amorphous SiO<sub>2</sub> surface with an OH density of 4.1 nm⁻², reaction O-H* + MoO2Cl2 → O-MoO2Cl* + HCl at a full inhibitor layer of 2,2,6,6-tetramethyl-3,5-heptanedione (enol) (bound by Hthd + OH* → C11H19O2* + H2O; 1.4 per nm²), less one molecule per cell,, surface cell area 1.45 nm², p = 10 Pa by transition-state theory on HSE06-D3(BJ)//r2SCAN+rVV10 (remark: not checked against measurements; one patch of a glass that a learned potential made; the slab has a lower form; with estimated vibrations) → k<sub>B</sub> T² d ln k/dT for the reaction from the adsorbed state at 400 °C 0.62 eV, log10 k<sub>fwd</sub> (k<sub>fwd</sub> in s⁻¹, adsorbed reactant) at 400 °C 8.6, log10(k_−1/s⁻¹) for the reverse step at 400 °C 9.4, Arrhenius activation energy for product desorption into the gas phase at 400 °C 0.44 eV, log10 k in s⁻¹ for the product desorption step at 400 °C 12.4, log10 of the reactive sticking probability at 400 °C -1.8